{"formula": "amorphous AlF3", "case": "reaction Al* + 3 F* + 3 SiCl4(g) → Al vacancy + AlCl3(g) + 3 SiFCl3(g) at a top Al atom (originally bonded to 5 F), 1.39 nm² cell", "xc": "rev-vdW-DF2//r2SCAN+rVV10", "remark": "r2SCAN+rVV10 missed its lab check on which materials etch; one site of one small amorphous model", "overall reaction energy per atom removed [eV]": 2.97}
{"formula": "isolated neutral N–Ba atom pair", "case": "lowest electronic state found, relative to the separated-atom limit", "xc": "scalar-relativistic PBE0", "remark": "not checked against measurements", "interaction energy (1.8 Å apart) [eV]": -2.435}